Calculated properties

- gaseous Cu(NMe2)2, name: bis(dimethylamido)copper: binary-encounter-Bethe (BEB) theory on G0W0 levels//ωB97X-D3(BJ) (remark: not checked against measurements) peak electron-impact TICS 21.6 Å², incident electron energy at maximum ionization cross section 79 eV